* orthorhombic Al1 Se3 Y1 (space group Cmcm): r2SCAN+rVV10 V/N 25 Å³/atom